Simulation summary

A15 Zr₃Sn by PBEsol -> calculated density 7.56 g/cc, N(EF) 1.54 per eV per atom
Cd₃SbI₃ (Amm2) by r2SCAN+rVV10 -> calculated density 4.96 g/cc, decomposition energy ΔEd (compound minus competing phases) 40 meV per atom, cohesive energy (E_coh) 2.04 eV per atom
cesium rubidium iron fluoride Cs₄Rb₃Fe₂F₁₁ (I4/mmm) by r2SCAN+U -> calculated density 4.48 g/cc, decomposition energy ΔEd (compound minus competing phases) 10 meV per atom
Ir6Ga2B (Fm-3m) by r2SCAN -> calculated density 17.58 g/cc, cohesive energy (E_coh) 6.24 eV per atom, N(EF) 0.57 per eV per atom